Relaxed structures from a DFT study of one Kr atom in amorphous Y2Si2O7

They can include metastable forms, forms that only their symmetry keeps from distorting, and reference structures, such as a clean host or a free molecule. Many lattices were held, and may come from another functional. Learned potentials proposed many of the starting structures, and made any amorphous part.

A cell of the film with one added Kr (1 Kr, 70 O, 20 Si and 20 Y atoms), relaxed in r2SCAN+rVV10:
111
Lattice="11.1059 0.0941 0.065 0.0935 11.8725 0.4058 0.0668 0.4114 10.7812" pbc="T T T"
O 8.668 8.983 0.506
O 9.535 2.493 0.624
Si 3.15 4.041 0.556
O 4.775 3.959 0.627
O 8.648 6.279 0.719
O 11.147 7.249 0.802
O 2.307 2.698 0.917
O 4.357 10.212 0.952
Si 8.119 2.982 1.096
Si 10.239 5.913 1.09
O 0.841 0.429 1.194
O 6.867 1.972 1.19
Si 5.214 11.549 1.366
O 2.511 5.235 1.527
Y 6.375 5.318 1.6
Si 1.119 10.677 1.619
O 6.807 11.332 1.594
Si 3.073 6.788 1.698
O 10.927 9.844 1.988
O 4.642 6.769 2.12
Y 8.801 10.515 2.176
Kr 6.415 8.741 2.285
O 4.607 0.347 2.372
O 8.021 3.868 2.454
O 10.269 5.615 2.647
Y 2.461 0.96 2.695
O 2.254 7.785 2.689
O 9.099 0.604 2.798
O 2.179 10.563 2.833
Y 6.77 0.926 3.129
Y 0.104 7.485 3.203
O 9.148 8.587 3.379
O 5.353 4.707 3.496
O 3.28 2.835 3.587
O 7.482 6.363 3.583
O 0.229 2.001 3.654
Si 9.948 1.263 4.029
O 1.292 5.638 4.064
Si 4.654 3.477 4.209
Y 9.05 4.548 4.275
Si 8.368 7.532 4.3
Y 2.917 9.264 4.409
O 7.18 10.814 4.431
O 5.629 2.19 4.522
Y 5.363 6.784 4.516
O 8.841 2.213 4.809
Y 1.493 3.56 4.782
O 5.036 9.162 4.801
O 9.521 6.76 5.133
O 3.334 7.061 5.124
O 2.732 11.664 5.186
Si 1.849 6.448 5.35
O 7.324 8.28 5.322
O 0.879 7.785 5.432
Si 6.47 9.72 5.354
O 10.398 11.882 5.431
O 4.138 3.892 5.704
O 10.687 4.106 5.918
O 7.534 4.382 5.853
Y 4.348 1.672 6.317
O 2.004 2.136 6.428
O 1.915 5.271 6.474
O 5.591 6.132 6.599
O 2.494 9.573 6.659
Si 2.364 11.253 6.699
Y 8.027 2.455 6.944
O 6.361 10.142 6.901
Si 6.914 5.312 7.035
Si 10.454 11.441 6.978
O 6.241 0.839 7.124
Y 10.035 7.81 7.136
O 9.936 9.96 7.231
O 0.91 11.469 7.372
O 9.543 0.696 7.505
Si 10.853 4.389 7.493
Y 3.823 5.142 7.586
O 8.043 6.312 7.599
O 3.483 11.856 7.678
Si 2.088 2.429 8.017
O 9.501 3.716 8.149
O 6.412 4.165 8.124
O 10.85 5.924 8.069
O 2.981 7.175 8.072
Si 2.402 8.679 8.064
O 3.687 2.843 8.202
Si 6.462 11.175 8.157
O 0.947 3.582 8.332
O 0.847 8.458 8.592
O 7.905 11 8.898
O 7.826 1.713 9.146
O 3.219 9.564 9.092
O 1.69 1.371 9.158
O 9.296 7.863 9.333
O 5.428 10.754 9.289
Y 8.892 5.42 9.373
Si 8.819 12.251 9.396
O 2.901 4.936 9.789
Y 1.418 6.522 9.777
Y 3.32 11.642 9.89
Y 5.951 2.845 9.984
Y 10.794 9.69 10.34
O 6.705 7.661 10.411
Y 4.838 8.912 10.418
O 4.744 1.123 10.536
O 9.845 11.773 10.526
Si 8.262 8.053 10.576
Y 0.471 2.541 10.681
O 7.505 4.428 10.741
O 10.833 5.258 10.767
O 3.046 7.698 10.934
O 1.574 10.621 10.898

A cell of the film (70 O, 20 Si and 20 Y atoms), relaxed in r2SCAN+rVV10:
110
Lattice="11.1059 0.0941 0.065 0.0935 11.8725 0.4058 0.0668 0.4114 10.7812" pbc="T T T"
O 4.471 0.707 0.124
O 8.803 6.084 0.398
O 9.448 2.757 0.618
Si 3.206 4.06 0.62
O 0.08 7.116 0.67
O 8.705 8.718 0.735
O 2.265 2.756 0.831
O 4.795 3.815 0.804
O 4.529 10.132 0.755
Si 10.32 5.855 1.034
O 0.82 0.407 1.165
Si 7.978 3.035 1.169
O 6.949 1.822 1.339
Si 1.19 10.668 1.505
Si 5.191 11.409 1.536
O 2.641 5.249 1.647
Y 6.244 5.378 1.556
Si 3.032 6.838 1.726
O 6.775 11.142 1.703
O 4.657 7.045 1.949
O 11.036 9.779 1.961
Y 8.775 10.453 2.154
O 7.836 4.063 2.419
Y 2.51 0.942 2.6
O 10.15 5.71 2.61
O 2.381 10.523 2.579
O 2.213 7.761 2.77
O 9.221 0.403 2.907
O 4.738 11.963 3.014
Y 11.119 7.653 3.216
Y 6.769 0.875 3.328
O 3.18 2.89 3.44
O 0.361 1.913 3.522
O 9.101 8.7 3.541
O 5.172 4.825 3.55
O 7.351 6.587 3.618
Si 10.017 1.351 3.931
O 1.16 5.642 4.061
Si 4.487 3.51 4.186
Y 8.889 4.725 4.273
Y 2.887 9.307 4.349
O 8.907 2.477 4.378
Si 8.264 7.676 4.437
O 5.512 2.276 4.492
O 7.155 10.77 4.516
Y 1.432 3.518 4.719
Y 5.308 6.795 4.658
O 5.014 9.124 4.795
O 2.403 11.505 4.98
O 3.241 6.978 5.221
Si 1.709 6.479 5.321
O 9.362 6.807 5.267
O 10.139 0.63 5.432
O 0.804 7.857 5.377
Si 6.376 9.757 5.453
O 7.267 8.344 5.561
O 3.866 3.851 5.681
O 10.562 4.154 5.917
O 7.588 4.156 6.042
O 7.048 0.928 6.499
O 1.56 2.298 6.494
O 1.589 5.35 6.535
O 5.6 5.937 6.629
Si 2.392 11.306 6.568
Y 4.927 1.958 6.674
Y 8.872 2.356 6.685
O 2.662 9.623 6.662
O 9.916 10.024 6.911
O 6.144 10.335 6.976
Si 10.512 11.477 7.069
Si 6.782 4.965 7.207
Y 10.096 7.909 7.166
O 0.977 11.382 7.348
Si 0.083 4.466 7.356
O 3.473 12.144 7.383
Y 3.73 5.081 7.629
O 9.744 0.501 7.878
Si 6.659 11.588 7.911
Si 2.004 2.47 8.018
O 5.895 3.808 8.013
O 7.811 5.783 8.11
O 3.076 7.224 8.105
Si 2.586 8.772 8.092
O 10.079 3.483 8.211
O 10.761 5.99 8.161
O 3.594 2.76 8.265
O 5.431 0.478 8.402
O 1.305 3.929 8.449
O 1.008 8.585 8.622
O 3.581 9.659 9.023
O 7.76 11.056 8.987
O 1.553 1.395 9.131
O 7.937 1.791 9.191
O 9.215 8.204 9.213
Y 9.077 4.845 9.525
Si 8.771 12.229 9.575
Y 1.459 6.504 9.697
Y 3.415 11.796 9.746
O 3.162 5.125 9.891
Y 5.91 2.606 10.043
Y 10.793 9.636 10.418
Si 8.295 7.96 10.533
O 6.713 7.617 10.579
Y 4.793 8.688 10.602
Y 0.449 2.572 10.7
O 7.3 4.318 10.728
O 1.591 10.685 10.746
O 9.616 11.641 10.804
O 11.092 5.159 10.86
O 2.867 7.767 10.977

A cell of the film with one added Kr (1 Kr, 70 O, 20 Si and 20 Y atoms), relaxed in r2SCAN+rVV10:
111
Lattice="11.3825 -0.0127 -0.055 -0.011 11.2241 0.1663 -0.0553 0.1671 11.233" pbc="T T T"
O 8.562 1.182 -0.015
O 8.015 3.944 0.148
O 5.853 5.29 0.179
Si 7.476 5.488 0.201
O 1.566 6.468 0.213
O 3.12 2.477 0.278
Si 1.232 8.073 0.405
Y 9.983 2.957 0.532
O 8.707 9.309 0.477
Si 0.435 5.344 0.7
O 11.044 8.424 0.845
O 0.799 3.821 0.978
O 0.515 0.999 1.122
O 2.274 8.923 1.198
O 3.236 0.104 1.261
O 5.938 0.106 1.523
O 7.951 5.957 1.708
O 4.265 7.107 1.733
Y 4.66 9.438 1.697
O 5.398 2.723 1.781
Y 8.053 10.904 1.852
O 11.278 6.026 2.003
Y 2.222 2.849 2.32
Si 5.738 1.325 2.545
O 9.412 3.413 2.634
Y 7.102 4.002 2.603
O 2.825 5.035 2.646
Y 9.505 7.083 2.598
Y 1.484 10.535 2.61
O 9.755 0.401 2.846
O 6.723 9.006 2.768
Si 4.083 6.052 2.906
O 7.231 1.585 3.192
O 5.358 5.22 3.41
O 3.345 9.539 3.542
O 0.567 3.538 3.717
O 1.254 7.952 3.729
O 4.83 0.904 3.823
O 9.019 9.318 3.776
O 2.181 0.92 3.925
Si 10.367 3.701 3.916
Y 1.15 5.743 3.958
Si 7.483 8.595 4.119
O 10.171 5.364 4.224
O 3.603 6.899 4.33
O 8.006 7.072 4.304
Si 9.933 10.688 4.292
Si 2.691 8.328 4.364
O 0.117 10.342 4.55
O 3.561 3.029 4.57
Si 3.549 1.421 4.687
O 7.231 3.947 4.778
O 9.844 3.011 5.296
Y 7.861 1.827 5.354
O 6.698 9.171 5.405
Y 5.041 4.398 5.485
O 9.24 11.157 5.679
Y 8.603 5.296 5.808
O 2.71 8.791 5.919
Kr 10.351 7.902 6.044
O 1.301 5.883 6.058
O 3.5 0.788 6.192
Y 1.53 10.885 6.199
O 6.142 6.156 6.42
O 6.692 0.35 6.53
O 5.986 2.761 6.809
Si 6.718 9.966 6.842
Y 4.296 7.665 6.984
O 0.084 0.837 7.132
O 3.811 5.288 7.184
O 8.41 3.433 7.39
O 10.591 4.978 7.506
Si 0.763 5.493 7.476
O 5.307 9.64 7.603
O 7.966 9.423 7.713
O 0.784 9.456 7.739
Y 10.586 2.624 7.778
O 8.207 6.364 7.765
Y 9.978 10.474 7.849
Y 4.943 0.881 7.991
Si 6.944 3.286 8.002
Si 6.623 6.138 7.976
O 1.596 4.273 8.191
Si 3.258 4.352 8.398
O 0.647 6.854 8.449
O 9.041 1.068 8.539
O 3.947 2.899 8.507
O 6.398 4.663 8.672
O 3.011 7.927 8.706
Si 1.45 8.309 8.653
O 5.735 7.186 8.804
Y 9.82 6.507 9.17
O 6.805 2.269 9.281
O 9.788 8.719 9.521
Si 7.916 1.056 9.73
O 3.609 5.016 9.843
Y 7.046 8.864 9.834
O 6.976 11.004 9.808
O 11.066 2.232 9.971
O 1.056 8.786 10.138
O 1.848 0.615 10.172
O 4.479 0.936 10.172
O 7.971 6.752 10.396
O 10.745 10.859 10.546
Si 0.365 0.954 10.741
Y 4.967 3.381 10.675
Y 4.216 6.965 10.707
O 10.526 5.335 10.828
O 5.286 8.81 11.019
Si 10.072 9.433 10.951
Si 3.16 1.065 11.077

A cell of the film with one added Kr (1 Kr, 70 O, 20 Si and 20 Y atoms), relaxed in r2SCAN+rVV10:
111
Lattice="11.3825 -0.0127 -0.055 -0.011 11.2241 0.1663 -0.0553 0.1671 11.233" pbc="T T T"
O 8.446 1.134 -0.007
O 5.612 5.416 0.247
O 1.517 6.43 0.177
O 3.019 2.606 0.31
Y 9.786 3.097 0.286
O 7.581 3.96 0.326
Si 7.238 5.584 0.312
Si 1.137 8.045 0.323
O 8.574 9.378 0.338
O 10.912 8.255 0.58
Si 0.351 5.403 0.841
O 3.189 0.096 1.043
O 0.715 3.865 1.009
O 0.142 0.647 1.085
O 2.075 8.903 1.234
Y 4.415 9.497 1.488
O 5.312 2.549 1.7
O 4.202 7.204 1.741
O 6.064 11.06 1.696
O 7.769 6.042 1.795
Y 8.337 10.951 2.005
O 11.3 6.241 2.088
Si 5.781 1.157 2.417
Y 2.288 3.046 2.393
O 9.369 3.389 2.507
Y 6.985 3.946 2.586
Y 9.375 7.294 2.587
Y 1.354 10.502 2.629
O 2.767 5.221 2.836
O 7.266 1.605 2.95
O 10.276 9.516 2.864
Si 4.073 6.206 2.975
O 7.714 9.123 3.208
O 5.314 5.274 3.412
O 3.378 9.656 3.448
O 2.295 1.027 3.62
O 0.535 3.671 3.632
O 9.326 0.418 3.832
O 4.97 0.726 3.754
Si 10.325 3.76 3.768
O 1.318 8.111 3.843
Y 1.007 5.944 4.037
O 10.073 5.376 4.132
Si 10.171 10.309 4.282
O 3.775 2.922 4.395
O 3.752 7.124 4.389
Si 2.776 8.504 4.378
Si 3.643 1.299 4.506
O 8.388 7.163 4.69
Si 7.885 8.683 4.744
O 7.064 3.757 4.776
O 0.312 10.589 4.755
Y 8.001 1.757 5.074
O 9.784 3.068 5.156
O 9.232 9.521 5.438
Y 5.004 4.377 5.466
O 6.539 9.058 5.596
Y 8.603 5.166 5.785
O 2.817 9.005 5.915
O 3.556 0.713 6.032
Kr 1.341 2.692 6.112
O 1.164 6.057 6.133
O 6.228 6.053 6.319
O 6.726 0.441 6.41
Y 1.538 10.857 6.453
Y 4.339 7.724 6.849
Si 6.558 10.072 6.906
O 3.784 5.519 6.961
O 11.085 0.579 7.073
O 8.096 3.159 7.119
O 10.595 4.798 7.462
Si 0.701 5.473 7.514
O 4.203 3.096 7.618
O 0.638 9.223 7.634
O 5.129 9.877 7.644
O 8.249 6.377 7.676
O 7.754 9.493 7.816
Y 10.314 2.469 7.869
Si 6.66 6.16 7.877
Y 9.868 10.164 7.869
Y 4.957 0.95 7.954
Si 3.405 4.449 8.119
O 1.749 4.44 8.223
O 2.909 7.709 8.512
O 8.851 0.86 8.582
Si 7.617 3.539 8.607
O 0.447 6.753 8.57
O 5.736 7.24 8.629
Si 1.362 8.146 8.589
O 6.491 4.708 8.653
Y 9.691 6.221 9.245
O 6.769 2.314 9.318
O 8.982 3.868 9.385
O 9.649 8.514 9.441
O 3.856 4.864 9.615
Si 7.746 0.958 9.771
Y 6.891 8.875 9.85
O 6.615 11.063 9.794
O 4.246 1.306 9.964
O 10.935 2.119 9.978
O 1.694 0.698 10.137
O 1.237 8.78 10.064
O 10.669 10.678 10.287
O 7.781 6.721 10.417
Y 3.998 6.905 10.616
Si 0.164 0.795 10.702
Y 5.078 3.412 10.764
Si 9.921 9.316 10.817
O 5.027 8.755 10.863
Si 2.993 1.239 10.997
O 10.33 5.461 11.122

A cell of the film with one added Kr (1 Kr, 70 O, 20 Si and 20 Y atoms), relaxed in r2SCAN+rVV10:
111
Lattice="11.3825 -0.0127 -0.055 -0.011 11.2241 0.1663 -0.0553 0.1671 11.233" pbc="T T T"
O 8.471 1.117 -0.011
O 2.822 2.366 0.037
O 5.621 5.429 0.128
Si 1.135 7.948 0.127
Y 9.699 3.093 0.22
Si 7.242 5.581 0.223
O 7.616 3.978 0.264
O 8.585 9.271 0.45
O 11.045 8.401 0.679
Si 0.232 5.367 0.784
O 0.533 3.8 0.923
O 2.251 8.678 0.962
O 2.945 0.063 1.102
O 0.238 0.71 1.079
O 5.268 2.518 1.537
Kr 3.247 4.624 1.519
Y 4.375 9.535 1.539
O 7.815 6.069 1.687
O 6.011 11.058 1.673
O 4.221 7.29 1.912
Y 8.225 10.945 2.018
Y 1.718 2.274 2.097
O 0.016 6.222 2.132
Si 5.693 1.182 2.354
Y 1.103 9.931 2.415
O 9.342 3.312 2.463
Y 7.019 3.963 2.487
Y 9.376 7.21 2.63
O 7.15 1.645 2.939
O 10.302 9.489 2.926
O 7.772 9.099 3.241
Si 4.415 6.562 3.317
O 5.678 5.576 3.411
O 3.046 9.933 3.444
O 0.491 3.472 3.584
O 4.868 0.66 3.659
O 9.227 0.454 3.778
Si 10.279 3.643 3.76
O 1.552 7.943 3.776
O 2.945 2.319 3.978
Y 1.13 5.729 4.009
O 10.088 5.276 4.07
O 3.305 5.581 4.06
Si 10.187 10.443 4.259
O 4.306 7.811 4.446
Si 2.856 8.665 4.412
O 0.378 10.82 4.53
O 7.205 3.95 4.645
Si 4.045 1.494 4.81
O 8.56 7.212 4.752
Si 8.014 8.722 4.785
Y 7.74 1.86 5.105
O 9.753 2.97 5.165
Y 4.973 4.531 5.311
O 9.348 9.615 5.462
O 5.202 2.374 5.582
O 6.677 9.057 5.633
Y 8.634 5.173 5.754
O 2.735 9.043 5.967
O 3.452 0.647 6.09
O 1.081 6.106 6.055
O 6.078 6.132 6.353
Y 1.488 10.89 6.389
O 6.823 0.355 6.51
Y 4.322 7.753 6.883
O 11.152 0.654 7.035
O 3.732 5.315 7.007
Si 6.649 10.001 6.974
O 8.009 3.177 7.077
O 10.481 4.819 7.327
Si 0.611 5.424 7.382
O 0.529 9.186 7.5
O 8.146 6.323 7.669
O 5.192 9.795 7.653
Y 10.308 2.512 7.766
Y 4.957 0.952 7.872
Si 6.56 6.128 7.903
O 7.837 9.396 7.881
Y 9.885 10.219 7.918
O 1.553 4.228 7.99
Si 3.211 4.37 8.206
O 3.977 2.937 8.289
Si 1.277 8.114 8.45
O 0.426 6.678 8.477
O 2.842 7.748 8.482
O 8.888 0.921 8.556
Si 7.556 3.525 8.577
O 6.383 4.655 8.641
O 5.65 7.202 8.7
Y 9.646 6.216 9.176
O 6.749 2.275 9.306
O 8.952 3.866 9.309
O 9.691 8.49 9.512
O 3.53 4.996 9.672
Si 7.781 0.962 9.755
O 6.742 10.996 9.812
O 10.959 2.128 9.937
O 1.034 8.759 9.91
Y 6.905 8.843 9.901
O 1.601 0.43 10.045
O 4.254 0.861 9.985
O 7.767 6.713 10.32
O 10.54 10.718 10.367
Y 4.804 3.34 10.549
Y 4.024 6.975 10.604
Si 0.134 0.794 10.659
Si 2.924 0.971 10.87
Si 9.912 9.297 10.886
O 5.062 8.797 10.957
O 10.181 5.524 11.133
O 1.305 6.502 11.22

A cell of the film with one added Kr (1 Kr, 70 O, 20 Si and 20 Y atoms), relaxed in r2SCAN+rVV10:
111
Lattice="11.3825 -0.0127 -0.055 -0.011 11.2241 0.1663 -0.0553 0.1671 11.233" pbc="T T T"
Y 9.667 3.112 0.221
O 5.551 5.477 0.199
Si 7.195 5.608 0.246
O 2.825 2.427 0.33
O 7.556 3.997 0.263
O 8.652 9.295 0.403
O 11.21 8.577 0.585
Si 0.256 5.396 0.739
O 2.43 8.544 0.795
O 11.297 0.796 0.97
O 0.623 3.879 1.078
O 2.606 0.087 1.313
Y 4.418 9.676 1.385
O 5.373 2.531 1.562
O 7.767 6.051 1.727
O 6.075 11.119 1.709
O 11.288 6.336 1.951
Y 8.281 10.958 1.996
Y 1.363 2.044 2.245
O 5.127 7.827 2.161
Si 5.722 1.2 2.428
O 2.966 6.225 2.357
Y 1.124 9.726 2.417
O 9.334 3.33 2.477
Y 7.006 3.973 2.51
Y 9.295 7.247 2.659
Si 4.401 6.673 2.946
O 10.264 9.472 2.861
O 7.143 1.671 3.063
Kr 3.365 3.682 3.054
O 5.383 5.435 3.334
O 7.792 9.151 3.258
O 3.151 9.553 3.311
O 4.751 0.69 3.627
O 0.449 3.456 3.674
Y 1.187 5.769 3.703
O 9.26 0.475 3.756
Si 10.248 3.696 3.784
O 10.087 5.338 4.029
O 1.29 7.993 3.954
Si 10.193 10.431 4.198
O 2.421 1.389 4.439
Si 2.771 8.477 4.434
O 0.385 10.796 4.392
O 3.899 7.223 4.533
O 7.21 4.041 4.676
O 8.502 7.248 4.785
Si 8 8.775 4.799
Si 3.967 1.29 4.965
Y 7.755 1.897 5.16
O 9.711 3.039 5.189
O 4.951 2.515 5.38
Y 5.127 4.638 5.374
O 9.366 9.639 5.438
O 6.66 9.137 5.652
Y 8.685 5.232 5.78
O 1.296 5.745 5.82
O 2.863 9.109 5.903
Y 1.592 11.088 6.196
O 3.744 0.482 6.386
O 6.15 6.25 6.394
O 6.764 0.437 6.545
Y 4.438 7.849 6.854
O 11.208 0.734 6.967
Si 6.708 10.08 7.007
O 7.968 3.235 7.073
O 3.833 5.147 7.068
Si 0.715 5.372 7.229
O 10.544 4.842 7.257
O 0.632 9.283 7.345
Y 10.315 2.561 7.726
O 8.186 6.337 7.72
O 5.334 9.739 7.803
Y 10.012 10.256 7.85
O 7.944 9.487 7.858
O 1.573 4.205 8.015
Si 6.597 6.152 7.954
O 0.497 6.743 8.177
Y 4.951 0.782 8.276
Si 3.23 4.277 8.284
Si 1.352 8.172 8.266
O 2.906 7.751 8.369
O 8.887 0.958 8.502
O 3.945 2.822 8.54
Si 7.533 3.545 8.587
O 6.365 4.677 8.649
O 5.658 7.198 8.735
Y 9.746 6.221 9.145
O 6.742 2.288 9.32
O 8.936 3.898 9.292
O 9.781 8.467 9.483
Si 7.804 0.992 9.717
O 3.495 4.996 9.728
O 1.095 8.779 9.748
O 6.725 11.043 9.793
O 10.921 2.223 9.883
Y 6.913 8.844 9.853
O 1.548 0.571 10.161
O 10.531 10.764 10.222
O 7.776 6.716 10.347
O 4.184 0.689 10.383
Y 3.978 7.014 10.539
Si 0.021 0.874 10.623
Y 4.759 3.436 10.726
O 5.04 8.831 10.809
Si 9.97 9.339 10.82
Si 2.802 1.04 11.114
O 10.22 5.428 11.064
O 1.237 6.516 11.066
O 8.427 1.295 11.186
Si 1.157 8.142 11.2

A cell of the film (70 O, 20 Si and 20 Y atoms), relaxed in r2SCAN+rVV10:
110
Lattice="11.3825 -0.0127 -0.055 -0.011 11.2241 0.1663 -0.0553 0.1671 11.233" pbc="T T T"
O 8.674 1.382 0.105
O 5.756 5.209 0.148
O 7.976 3.962 0.239
Si 7.368 5.471 0.206
O 2.995 2.388 0.286
O 3.035 8.606 0.278
Y 10.004 3.116 0.577
Si 0.322 5.573 0.666
O 0.395 8.988 0.878
O 0.794 4.111 1.103
O 0.367 1.024 1.17
O 9.304 9.174 1.217
O 3.128 11.121 1.263
O 5.879 0.111 1.384
Y 4.757 9.387 1.583
O 5.204 2.739 1.709
O 7.765 5.99 1.715
Y 8.005 10.968 1.745
O 4.435 7.077 1.828
O 11.076 6.372 1.875
Si 5.625 1.331 2.403
Y 2.237 3.027 2.363
Y 7.03 3.97 2.598
Y 9.207 7.227 2.612
Y 1.445 10.495 2.56
O 9.408 3.326 2.714
O 2.79 5.2 2.792
O 7.117 1.663 2.973
Si 4.143 6.094 3.029
O 6.96 9.106 2.974
O 3.4 9.56 3.32
O 9.173 0.246 3.369
O 5.326 5.122 3.511
O 1.412 8.068 3.646
O 4.771 0.825 3.691
O 0.574 3.633 3.749
O 2.119 0.893 3.842
Y 0.959 5.931 3.849
Si 10.372 3.722 3.962
O 10.093 5.372 4.213
Si 2.838 8.434 4.311
O 7.808 6.928 4.385
O 3.803 7.057 4.414
Si 7.464 8.508 4.39
O 9.1 9 4.443
O 0.067 10.358 4.396
O 3.544 2.96 4.467
Si 3.512 1.352 4.572
Si 9.863 10.474 4.587
O 7.245 3.758 4.781
Y 8.069 1.627 5.022
O 9.911 2.975 5.338
Y 5.048 4.213 5.531
O 6.527 8.936 5.66
Y 8.528 5.221 5.837
O 2.879 9.003 5.823
O 1.2 6.051 5.947
O 9.507 11.109 6.023
O 3.459 0.758 6.09
Y 1.411 10.927 6.111
O 6.738 0.318 6.279
O 6.183 5.896 6.452
Y 4.368 7.619 6.842
O 5.946 2.686 6.939
Si 6.774 10.01 6.915
O 3.755 5.294 7.088
O 0.235 0.838 7.345
Si 0.65 5.542 7.326
O 0.566 9.265 7.334
O 10.494 5.012 7.381
O 8.421 3.429 7.488
O 8.086 9.516 7.737
Y 10.584 2.638 7.779
O 8.157 6.413 7.78
Y 4.817 0.929 7.871
O 5.485 9.797 7.902
O 1.5 4.325 8.036
Si 6.602 6.008 8.02
Si 6.978 3.154 8.083
Y 10.104 10.473 8.102
Si 3.154 4.407 8.318
Si 1.368 8.278 8.33
O 3.792 2.927 8.446
O 0.532 6.845 8.359
O 2.925 7.92 8.398
O 9.07 1.089 8.62
O 5.667 7.118 8.717
O 6.421 4.546 8.777
Y 9.779 6.527 9.164
O 6.802 2.055 9.325
Y 7.107 8.776 9.689
O 3.508 5.063 9.771
O 0.999 8.933 9.767
Si 8.064 1.041 9.895
O 9.756 8.665 9.923
O 11.046 2.357 10.017
O 4.356 0.911 10.055
O 1.696 0.608 10.162
O 7.88 6.684 10.358
O 7.535 10.794 10.431
Y 4.803 3.378 10.613
O 10.604 10.96 10.558
Y 4.252 6.999 10.723
Si 0.26 1.04 10.778
O 10.45 5.358 10.802
Si 3.056 0.995 11.008
O 5.639 8.614 11.115
O 1.374 6.766 11.247
Si 1.497 8.404 11.204
Si 10.291 9.495 11.224

A cell of the film (70 O, 20 Si and 20 Y atoms), relaxed in r2SCAN+rVV10:
110
Lattice="11.3825 -0.0127 -0.055 -0.011 11.2241 0.1663 -0.0553 0.1671 11.233" pbc="T T T"
O 8.459 1.122 -0.025
O 2.891 2.584 0.128
O 5.612 5.341 0.109
Si 7.233 5.552 0.247
O 1.455 6.454 0.194
Si 1.148 8.057 0.187
Y 9.825 3.087 0.296
O 7.688 3.97 0.34
O 8.608 9.277 0.462
O 11.007 8.429 0.644
Si 0.277 5.453 0.861
O 0.041 0.632 1.048
O 2.178 8.935 0.979
O 0.693 3.937 1.103
O 2.965 0.257 1.273
Y 4.34 9.563 1.446
O 5.102 2.6 1.677
O 7.688 6.103 1.727
O 4.201 7.233 1.683
O 5.918 11.118 1.788
O 11.115 6.274 2.082
Y 8.206 11.071 2.054
Y 2.371 3.069 2.312
Y 9.245 7.545 2.299
Si 5.551 1.234 2.457
Y 7 3.949 2.516
Y 1.141 10.254 2.45
O 9.434 3.168 2.554
O 2.7 5.243 2.693
O 10.267 9.673 2.842
Si 4.021 6.201 2.883
O 7.027 1.674 3.03
O 7.748 9.16 3.203
O 5.239 5.226 3.285
O 3.189 9.662 3.381
O 4.622 0.837 3.744
O 0.631 3.27 3.691
O 1.241 8.044 3.75
O 9.143 0.457 3.865
Si 10.411 3.414 3.86
Y 0.914 5.817 3.969
O 10.265 5.029 4.24
O 3.702 7.099 4.306
Si 2.692 8.457 4.317
Si 10.164 10.474 4.263
O 3.413 2.991 4.458
O 8.619 7.181 4.543
O 0.348 10.842 4.599
O 7.232 4.011 4.651
Si 8.034 8.673 4.72
Si 4.154 1.683 5.07
Y 7.759 1.848 5.181
O 9.841 2.753 5.259
Y 5.069 4.442 5.363
O 9.356 9.55 5.421
O 6.684 8.938 5.588
Y 8.711 5.198 5.719
O 5.451 2.289 5.879
O 2.776 8.944 5.855
O 1.233 6.078 6.051
O 3.404 0.774 6.192
O 6.097 6.168 6.311
Y 1.532 10.823 6.418
O 6.909 0.247 6.47
Y 4.282 7.648 6.832
Si 6.65 9.913 6.92
O 3.783 5.265 7.003
O 11.228 0.6 7.094
O 8.075 3.216 7.07
O 10.532 4.823 7.287
Si 0.674 5.4 7.353
O 0.55 9.126 7.494
O 8.186 6.343 7.632
O 5.18 9.759 7.591
Y 10.353 2.496 7.733
Si 6.598 6.146 7.855
O 7.827 9.32 7.854
Y 9.884 10.197 7.875
Y 5.037 0.897 8.019
O 1.586 4.181 7.965
Si 3.235 4.326 8.206
O 4.017 2.91 8.341
O 8.898 0.919 8.526
O 0.476 6.63 8.485
O 2.869 7.731 8.468
Si 1.299 8.075 8.463
Si 7.601 3.547 8.565
O 6.421 4.674 8.597
O 5.677 7.196 8.669
Y 9.677 6.185 9.164
O 6.779 2.293 9.281
O 8.976 3.883 9.33
O 9.668 8.49 9.491
Si 7.801 0.977 9.729
O 3.519 5.001 9.661
O 6.732 11.021 9.756
O 10.965 2.153 9.933
O 1.067 8.732 9.916
Y 6.916 8.822 9.861
O 1.65 0.553 10.179
O 4.275 0.965 10.168
O 10.574 10.717 10.238
O 7.79 6.69 10.359
Y 4.832 3.392 10.564
Y 4.033 6.946 10.583
Si 0.114 0.809 10.667
Si 9.921 9.343 10.831
O 5.061 8.815 10.875
Si 2.922 1.156 11.036
O 10.331 5.463 11.056
